compound  symmetry  case  method  remark  mode kinetic energy fraction on N at 1.96 Å from the defect Li atom (lower value of 2 such neighbors)  angle of the mode eigenvector to the crystallographic c axis at the defect's boron atom [degrees]
wurtzite GaN  P63mc  B on Ga's site next to Li on Ga's site, charge -1, C1 symmetry, local vibrational mode: the 2nd highest of 9  r²SCAN  may lie within the host's longitudinal optical band  0.03  38